Calculated properties

CsSnCl₃ in No. 160 / r2SCAN+rVV10 / formation energy -1.7 eV/atom
half-Heusler ZrNiBi / r²SCAN / formation energy -0.4 eV/atom
CsI2Cl5 in P-1 / r2SCAN+rVV10 / formation energy -0.9 eV/atom
Ba5In2Se6 in R-3m / r²SCAN / formation energy -1.9 eV/atom
Mg4RhCu in P6222 / revTPSS / formation energy -0.2 eV/atom
NaAg₃Ni₂O₆ in No. 167 / r²SCAN / formation energy -0.8 eV/atom
CuHg in Cmcm, no spin / r²SCAN / formation energy 0.2 eV/atom
LaSbO₄ in No. 14 / HSE06 / formation energy -2.4 eV/atom
Ta₄C₃P in No. 194 / r2SCAN+rVV10 / formation energy -0.8 eV/atom
PbLuMn₂Te₈ in No. 156 / r2SCAN+rVV10 / formation energy -0.5 eV/atom
NaMgBr₂Cl in No. 62 / r²SCAN / formation energy -1.8 eV/atom
La6O6(O2)5 in C2/m / r2SCAN+rVV10 / formation energy -2.6 eV/atom
Zn₃Ga₄N₆ in No. 58 / r²SCAN / formation energy -0.4 eV/atom
Sc₈Hf₃TaN₁₂ in No. 194 / r²SCAN / formation energy -2.1 eV/atom
Cu₂HgTiS₄ in No. 111 / r²SCAN / formation energy -0.7 eV/atom
La₂MoO₆ in No. 142 / r2SCANh / formation energy -3.2 eV/atom